r²SCAN gives C on S's site next to a vacancy of W in 2H-WS2 (P63/mmc) (2H polytype, at the measured lattice, charge -2) (remark: such values missed their lab check, which had only other elements) an initial-state W 4f core-level shift (CLS, binding-energy scale) from pristine bulk for one atom in the shell 3.7 Å from the defect center, higher in value of the shell's 2 site classes of -0.84 eV, a defect-induced change in the 2p binding energy of one sulfur atom 4.0 Å from the center of the defect (initial-state model, relative to the perfect crystal) of -0.81 eV, a defect-induced change in the 4f binding energy of one tungsten atom 4.1 Å from the center of the defect (initial-state model, relative to the perfect crystal) of -1.09 eV and a defect-induced change in the 2p binding energy of one sulfur atom 4.3 Å from the center of the defect (initial-state model, relative to the perfect crystal) of -0.81 eV.
r²SCAN gives the H_{i}–V_{Se} pair in 2H-WSe2 (2H structure, lattice parameters fixed at measured values, net charge +1) (remark: such values missed their lab check, which had only other elements) an initial-state W 4f core-level shift (CLS) in binding energy vs. pristine bulk, mean over 3 atoms 2.2 Å from the defect centre of 0.63 eV, a defect-induced change in the 3d binding energy of one selenium atom 3.1 Å from the center of the defect (initial-state model, relative to the perfect crystal) of 0.38 eV, an initial-state Se 3d core-level shift (CLS) in binding energy vs. pristine bulk, mean over 6 atoms 3.2 Å from the defect centre of 0.39 eV, an initial-state W 4f core-level shift (CLS) in binding energy vs. pristine bulk, mean over 2 atoms 4.0 Å from the defect centre of 0.41 eV, an initial-state Se 3d core-level shift (CLS) in binding energy vs. pristine bulk, mean over 3 atoms 4.0 Å from the defect centre of 0.14 eV and an initial-state Se 3d core-level shift (CLS) in binding energy vs. pristine bulk, mean over 5 atoms 4.4 Å from the defect centre of 0.50 eV.